Simulation summary

crystal	symmetry	system	theory	remark	result
Hf4RuRh3	I4/mmm	(1 0 0) face, 9.0 Å film	DFT-LDA	-	DOS near E_F (about ±0.2 eV) 0.591 states/eV per atom
Y2Au2Bi	P4/mbm	-	EV93	-	DOS near E_F (about ±0.2 eV) 0.575 states/eV per atom
BaTiPt	P4/nmm	(1 0 1) face, 11.6 Å film	hybrid DFT (HSE06)	-	DOS near E_F (about ±0.2 eV) 0.864 states/eV per atom
LaY3In2	Pmc2_1	(1 1 0) face, 4.7 Å film	DFT (PBEsol)	-	DOS near E_F (about ±0.2 eV) 1.328 states/eV per atom
LaNiGeN	P4/nmm	-	DFT (PBEsol)	-	DOS near E_F (about ±0.2 eV) 0.508 states/eV per atom; arithmetic mean of the Voigt and Reuss shear moduli 62.52 GPa; Hill-averaged Young's modulus 163.1 GPa; single-crystal elastic constant C11 189.4 GPa; single-crystal elastic constant C12 101.4 GPa; single-crystal elastic constant C13 104.5 GPa
dinickel silicide	Pmmn	(0 1 0) face, 9.4 Å film	DFT (PBEsol)	-	DOS near E_F (about ±0.2 eV) 0.657 states/eV per atom
Mg3La4Sc	P4/mmm	-	r²SCAN+D3(BJ)-ATM	-	DOS near E_F (about ±0.2 eV) 1.079 states/eV per atom
SrZn2In	R3m	(11-20) face, 4.4 Å film	DFT (r2SCAN)	-	DOS near E_F (about ±0.2 eV) 0.853 states/eV per atom
Ag2Al	C2/c	(100) surface, 14.2 Å film	DFT-LDA	-	DOS near E_F (about ±0.2 eV) 0.300 states/eV per atom
NbSn3S8	P2/m	two-dimensional structure, 2 layers	DFT (r2SCAN)	doubtful: the cells may differ in a second way, such as a distortion that only some of them made, so their differences needn't come from the stated change	DOS near E_F (about ±0.2 eV) 0.172 states/eV per atom
CuO2Br	R-3m	-	DFT (PBEsol)	-	DOS near E_F (about ±0.2 eV) 0.672 states/eV per atom; mean Fermi speed 2.968 10⁵ m/s; spin polarization near the Fermi level -7.09 %; maximum site-projected spin moment 0.263 μ_B
HfMoSi4	P4/mmm	-	TM	-	DOS near E_F (about ±0.2 eV) 0.264 states/eV per atom
Zr5Zn	P4/mmm	(1 1 0) face, 8.9 Å film	hybrid DFT (HSE06)	-	DOS near E_F (about ±0.2 eV) 1.222 states/eV per atom
SrRuP	P4/nmm	-	hybrid DFT (HSE06)	-	DOS near E_F (about ±0.2 eV) 0.407 states/eV per atom
Sc5SeS5	C2/m	(1 0 0) face, 16.4 Å film	DFT-LDA	-	DOS near E_F (about ±0.2 eV) 0.426 states/eV per atom
HfTa5W6	Immm	(0 0 1) face, 20.5 Å film	GAM	-	DOS near E_F (about ±0.2 eV) 0.994 states/eV per atom
B1 indium monoselenide	-	(0 0 1) face, 14.5 Å film	DFT (PBEsol)	-	DOS near E_F (about ±0.2 eV) 0.434 states/eV per atom
Ti4WRu3	P4/mmm	-	r²SCAN+rVV10	-	DOS near E_F (about ±0.2 eV) 0.493 states/eV per atom
copper(II) orthovanadate	-	(001)-oriented film, about 12 Å thick	optPBE-vdW	-	DOS near E_F (about ±0.2 eV) 0.358 states/eV per atom; spin polarization near the Fermi level -77.96 %; maximum site-projected spin moment 0.484 μ_B
CaNiSi3	I4mm	(1 0 0) face, 4.0 Å film	hybrid DFT (HSE06)	doubtful	DOS near E_F (about ±0.2 eV) 0.377 states/eV per atom
Lu2Ni2In	P4/mbm	(1 0 0) face, 7.2 Å film	DFT (r2SCAN)	doubtful	DOS near E_F (about ±0.2 eV) 0.685 states/eV per atom
SnSb3Te6	Cm	two-dimensional structure, 1 layer	r²SCAN+D3(BJ)	-	DOS near E_F (about ±0.2 eV) 0.368 states/eV per atom
HfNb2Mo	P4/mmm	(110) surface, 4.6 Å film	TM	-	DOS near E_F (about ±0.2 eV) 1.330 states/eV per atom
L21 MnPd2Sn	-	(1 1 0) face, 8.9 Å film	hybrid DFT (HSE06)	-	DOS near E_F (about ±0.2 eV) 0.333 states/eV per atom; maximum site-projected spin moment 4.622 μ_B